Calculated properties

HSE06 gives I_Te (site 1 of 2) in triclinic Sc6As2Te3Se (space group P-1, #2) (substituted fraction x = 1/9) a substitution energy of 1.10 eV.
r²SCAN+SOC predicts that Sc_i[0] in tetragonal Sc2Sn3Bi (space group I41/amd, #141) (24-atom supercell, elemental reference states) (remark: doubtful: it includes the strain energy of another functional's geometry) has a formation energy of 1.87 eV.
r²SCAN gives the (110) cubic Rb2MgCdF6 surface (space group Fm-3m, #225) (film thickness 6.0 Å) an ionization potential of 7.21 eV.
HSE06 predicts that V_C[0] (site 2 of 2) in hexagonal Ti6TaAlC4 (space group P-6m2, #187) (supercell size: 48 atoms) has a density of states within about 0.4 eV of the Fermi level of 0.384 states/eV per atom.
optB88-vdW predicts that monoclinic Sr2SbSnP (space group P21/m, #11) has a mean electron effective mass of 0.18 electron masses.
HSEsol predicts that the (100) tetragonal Pd3Sn surface (space group I4/mmm, #139) (film thickness 6.1 Å) (remark: doubtful: it includes the strain energy of another functional's geometry) has a surface energy of 1.56 J/m².
SevenNet-0 (machine-learned potential) predicts that orthorhombic Mn4Co3CuZn8 (space group Fmmm, #69) has a volume of 12.8 Å³ per atom.
HSE06 gives Bi_Zn in tetragonal BeZnSi2P4 (space group I-4, #82) (substituted fraction x = 1/5) a calculated widest gap near the Fermi level of 0.908 eV and a calculated gap between filled and empty levels of 0.000 eV.